Within MACE-MPA-0 (machine-learned potential), Al₂ScB₆ (No. 191) is found to have an enthalpy of formation of -0.33 eV per atom.